DFT results

Task: estimate the rev-vdW-DF2 result for TiMoS4 (titanium molybdenum sulfide) (P-3m1, #164).
Answer: mass per unit volume 4.15 g/cm3, energy relative to the most stable decomposition products 27 meV/atom and Fermi-level density of states 0.14 per eV per atom

Q: What does r²SCAN+rVV10 give for AgAlSe2 (silver aluminum selenide) (P2_12_12_1, #19) (temperature: 300)?
A: The max. principal κ_L (300 K, BTE, r2SCAN) is 0.36 W/m-K, the average lattice thermal conductivity κ_L at 300 K without isotope scattering (Boltzmann transport equation, r2SCAN) is 0.34 W/m-K, the four-phonon scattering fraction for heat-carrying modes at 300 K from the Boltzmann transport equation with r2SCAN is 26.7 %, the phonon mean free path at 50% cumulative lattice thermal conductivity at 300 K (BTE, r2SCAN) is 1.3 nm, the lattice thermal conductivity along the a axis at 300 K from the Boltzmann transport equation with r2SCAN is 0.32 W/m-K and the component of the lattice thermal conductivity tensor along b at 300 K (DFT-r2SCAN, BTE) is 0.36 W/m-K.

Task: estimate the r2SCAN result for KSbTe2 (Fd-3m, #227).
Answer: computed energy band gap 1.1 eV

Q: What does r2SCAN give for diaspore (AlHO2)?
A: The computed direct band gap is 6.58 eV.